Computed values

* TaTiMo4 (P-3m1, no. 164): DFT-PBEsol (remark: without LO-TO splitting) highest Γ-point phonon frequency 299 cm^-1
* N3SO2F (Cc), at 1 GPa: rVV10 (remark: without LO-TO splitting) highest Γ-point phonon frequency 2171 cm^-1
* ZrAl2Si (I4/mmm): DFT-PBEsol (remark: without LO-TO splitting) highest Γ-point phonon frequency 337 cm^-1
* Ga4AlN4P (R3m): DFT-PBEsol (remark: without LO-TO splitting) highest Γ-point phonon frequency 653 cm^-1